First-principles data

Task: estimate the DFT (PBEsol) result for SrCaMgPSb (Cmc21).
Answer: Debye characteristic temperature from elastic data 293.8 K

Task: estimate the DFT (PBEsol) result for AgCuZnAl (P4mm).
Answer: Debye characteristic temperature from elastic data 304.6 K